At the MS2 level, Ti6Al2P (P-62m) (remark: doubtful: it includes the strain energy of another functional's geometry) shows a formation energy per atom of -0.58 eV/atom. At the SCAN+rVV10 level, WV2C2Si (No. 194) shows a formation energy per atom of -0.28 eV/atom. According to r2SCAN+SOC, HfNb2VC4 (No. 123) has a formation energy per atom of -0.71 eV/atom. According to GGA-PBEsol, MnSiAl (P42/mmc) has a formation energy per atom of -0.27 eV/atom. At the SCAN+rVV10 level, AgCuSn (No. 38) (remark: doubtful: it includes the strain energy of another functional's geometry) shows a formation energy per atom of 0.20 eV/atom. At the r2SCAN+rVV10 level, Sn2Sc2Te5 (P-3m1) shows a formation energy per atom of -0.87 eV/atom. According to DFT-LDA, HgBiOSe (No. 5) has a formation energy per atom of -0.78 eV/atom. According to r2SCAN+rVV10, WAgPtNi (No. 119) has a formation energy per atom of 0.27 eV/atom. At the GGA-PBEsol level, Ta6ZnGa2Al3 (No. 5) shows a formation energy per atom of -0.18 eV/atom. At the GGA-PBEsol level, ScTaB2 (Amm2) shows a formation energy per atom of -0.66 eV/atom. According to PBEsol+D3(BJ), ordered In0.25Ga0.5Al0.25Sb (No. 38) has a formation energy per atom of -0.03 eV/atom. At the WC level, K2GeCl6 (No. 87) (remark: doubtful: it includes the strain energy of another functional's geometry) shows a formation energy per atom of -1.43 eV/atom. According to GGA-PBEsol, CsLiGeF6 (No. 149) has a formation energy per atom of -2.78 eV/atom. At the MACE-MPA-0 (machine-learned potential) level, WRu2Ir (No. 63) shows a formation energy per atom of -0.23 eV/atom. According to r2SCAN+rVV10, TiO2 (No. 59) (remark: doubtful: it includes the strain energy of another functional's geometry) has a formation energy per atom of -3.32 eV/atom. When TiO2 (rutile, P42/mnm) is measured, the formation enthalpy is -945 kJ/mol (298 K). According to r2SCAN+rVV10, Hf4NiAl (No. 97) has a formation energy per atom of -0.26 eV/atom. At the DFT-LDA level, YTiF6 (No. 225) shows a formation energy per atom of -3.89 eV/atom. At the r²SCAN level, ScHfTi2O4 (No. 10) shows a formation energy per atom of -2.56 eV/atom. At the PET-OMAD-S (machine-learned potential) level, IrCu5 (No. 155) shows a formation energy per atom of 0.07 eV/atom. At the DFT-LDA level, BaCd2 (No. 191) shows a formation energy per atom of -0.33 eV/atom. According to optB86b-vdW, PbGe3 (No. 160) has a formation energy per atom of 0.20 eV/atom. At the SCAN level, ordered Mo0.5W0.5C (No. 194) (remark: doubtful: it includes the strain energy of another functional's geometry) shows a formation energy per atom of 0.01 eV/atom. At the GGA-PBEsol level, VTaNbC3 (No. 44) shows a formation energy per atom of -0.57 eV/atom. According to PET-OMat-S (machine-learned potential), ordered TiPdGe0.5Si0.5 (No. 160) has a formation energy per atom of -0.63 eV/atom.